First-principles data

[r2SCAN+rVV10] bare C54-TiSi2(001), surface Ti atom (bonded to 8 Si, and to N of the adsorbate; 0.1 Å above the adsorbate-free surface's top heavy atom) beside reacted HfCp(NMe2)3 (split into C6H18HfN3 (on Si and Ti) and C5H5 (on Ti)), coverage 0.64 per nm² (remark: the thin slab distorts; the surface is metastable, as it has a lower form; other products may be lower): shortest Ti-Si bond distance = 2.56 Å, Ti-Si bond length (max) = 2.84 Å, Ti–N bond length to the adsorbate = 2.21 Å